Simulation summary

According to SOGGA, BaSrCa2S8 (space group P2) has a transverse speed of sound in a polycrystal of 2.320 km/s and an elastic Debye temperature of 267.5 K.
According to SG4, Cu3Au-type InMg3 has a lowest optical phonon at the zone centre (negative if imaginary) of 129.9 cm⁻¹.
At the vdW-DF level, Cd6S5Te (space group Cm) shows a mean electron mass of 0.11 m_e.
According to GGA-PBEsol, GdCuMnGe2 (gadolinium copper manganese germanide) (space group I-4m2) (-3.6% biaxial strain in the (100) plane, other dimensions held) has a mean distance to the nearest neighbour of 2.494 Å, a shortest distance from Cu to its first shell of neighbours of 2.358 Å and a longest distance from Cu to its first shell of neighbours of 2.379 Å.
At the DD-RSH-CAM level, GaInZnSe2STe (space group P1) shows a calculated band gap of 2.35 eV.
When Ba(La0.5Ta0.5)O3 (alloy) is measured, the static permittivity is 27.1 (ceramic, at 8.7 GHz). According to GGA-PBEsol, Ba2LaTaO6 (barium lanthanum tantalum oxide) (space group R-3) (remark: doubtful: two programs disagree under PBEsol) has a static permittivity of 51.3.
According to OFR2, NbRhSn (space group F-43m) (+0.75% uniaxial strain along [111]) has an energy relative to the unstrained cell of 0.582 meV/atom and a uniaxial stress, positive in tension of 1.394 GPa.
At the PET-OMat-S (machine-learned potential) level, KInTe2 (potassium indium telluride) (space group I-4m2) shows a mean lattice thermal conductivity at 300 K of 0.917 W/(m K), a lattice thermal conductivity across the c axis at 300 K of 1.135 W/(m K), a lattice thermal conductivity along the c axis at 300 K of 0.479 W/(m K) and a mean lattice thermal conductivity at 300 K with a single isotope of each element of 0.921 W/(m K).
According to PET-OMAD-S (machine-learned potential), LuZrGe4 (lutetium zirconium germanide) (space group Pm) has an energy of formation of -0.68 eV/atom.
At the HSE level, Pt2PbSrBa2O6 (space group Cm) shows a volume of 16.5 Å³/atom.
At the SevenNet-0 (machine-learned potential) level, ordered SrHf0.5Zr0.5O3 (space group Cm) shows a bulk modulus of 104 GPa.
As measured, unstrained SnS2 (CdI2 type (C6), P-3m1) has a smallest direct gap of 2.88 eV (direct transition, optical absorption). According to GW (G₀W₀@r2SCAN), 4H-SnS2 (+3.6% shear strain between [0001] and [1-100]) has a calculated smallest direct gap of 2.770 eV.